With r²SCAN, we obtain for LaZrSbO6 (P312) a √⟨u_c²⟩ of La at 298 K of 0.069 angstrom, a root-mean-square displacement of lanthanum perpendicular to the c axis at 298 K of 0.088 angstrom, a √⟨u_c²⟩ of Zr at 298 K of 0.088 angstrom, a root-mean-square displacement of zirconium perpendicular to the c axis at 298 K of 0.064 angstrom, a √⟨u_c²⟩ of Sb at 298 K of 0.074 angstrom and a root-mean-square displacement of antimony perpendicular to the c axis at 298 K of 0.060 angstrom.

With r²SCAN, we obtain for Na₄OsH₆ (R-3c, no. 167) (T = 300 K) a phonon thermal conductivity in the a direction inside one 100 nm grain of 2.1 W m-1 K-1, a lattice thermal conductivity κL of an individual 100 nm crystallite along the b axis of 2.1 W m-1 K-1 and a lattice thermal conductivity along the c axis within a single 100 nm grain of 2.9 W m-1 K-1.

Calculations on conduction electrons in La₂Zr₂O₅S₂ (I4/mmm, no. 139) with HSE06 with spin–orbit coupling yield a S (900 K, doping 1e+18 cm⁻³) of -577 μV/K, a S (900 K, doping 1e+19 cm⁻³) of -379 μV/K, a S (900 K, doping 1e+20 cm⁻³) of -186 μV/K and a S (900 K, doping 1e+21 cm⁻³) of -76 μV/K.

Calculations on AgNbS3 (Cmcm) (at 300 K) with r²SCAN yield a median group velocity vg of the heat carriers in the direction of maximum thermal conductivity of 2.1 km/s and a median lifetime of the phonons responsible for heat conduction along the easiest heat-flow direction of 3.8 ps.

Calculations on AuBe5-type HfNi₅ with r²SCAN yield a centroid of the Hf-projected phonon DOS of 116 cm-1 and a centroid of the Ni-projected phonon DOS of 202 cm-1.

With PBEsol with spin–orbit coupling, we obtain for HfZr₂B₆ (P6/mmm, no. 191) a room-temperature resistivity of 5 μΩ-cm.

Calculations on BaAl₄O₇ (Pnma, no. 62) with r²SCAN yield a spontaneous polarisation of 0.0 μC cm⁻².

Calculations on Be₂(BO₃)F (R-3c, no. 167) with r²SCAN yield a shortest B–O bond length of 1.37 angstrom and a shortest Be–F bond length of 1.57 angstrom.

With HSE, we obtain for Mg₁₄NiMnO₁₆ (Pmmm, no. 47) an ε∞ of 3.23, a refractive index (RI) of 1.80, a birefringence of 0.037, a R (below Eg) of 0.081 and an electronic polarizability αe of 30.6 Å³ per formula unit.

With r²SCAN, we obtain for NaSr₃NbO₆ (R-3c, no. 167) (T = 600 K) a median phonon MFP for thermal transport of 14 nm, a median group velocity of heat-carrying phonons of 3.1 km/s and a median lifetime of heat-carrying phonons of 4.3 ps.

With HSE06 with spin–orbit coupling, we obtain for positive charge carriers (holes) in C₄H₁₂N₁₂Na₂O₆ (C2/m, no. 12) a S (300 K, doping 1e+18 cm⁻³) of 698 μV/K, a S (300 K, doping 1e+19 cm⁻³) of 500 μV/K, a S (300 K, doping 1e+20 cm⁻³) of 300 μV/K and a S (300 K, doping 1e+21 cm⁻³) of 93 μV/K.

With r²SCAN, we obtain for CaNiGe2 (Cmcm) a ħω_ph at 50% of cumulative ρ(77 K) of 11 meV.